Simulation summary

We ran r2SCAN+rVV10 on the reaction Si3H8(g) → Si2H5* + SiH3* (dissociative adsorption) at two bonded surface atoms (bare Si and bare Si) on otherwise hydrogen-terminated Si(110) surface (1.25 nm² cell) (remark: this method missed its lab check on barriers; a lower path may exist) and found that its activation barrier relative to the adsorbed state is 0.41 eV, its ETS − E(separated reactants) is -0.21 eV, its barrier for the reverse reaction is 2.34 eV and its Ea,overall (largest energy increase from any state to a later one) is 0.41 eV.

We ran HSE06-D3(BJ)//r2SCAN+rVV10 on the reaction O-H* + Mo(MeCp)(CO)2(NO) → O-Mo(CO)2(NO)* + MeCpH (Mo(MeCp)(CO)2(NO) = dicarbonyl(methylcyclopentadienyl)(nitrosyl)molybdenum) on non-crystalline SiO2 with 4.1 surface OH groups per square nanometer (1.45 nm² cell) (remark: r2SCAN+rVV10 missed its lab check on barriers; one patch of a glass that a learned potential made; the slab has a lower form) and found that its activation energy from the adsorbed state is 1.87 eV and its energy of the transition state with respect to the separated reactants is 0.54 eV.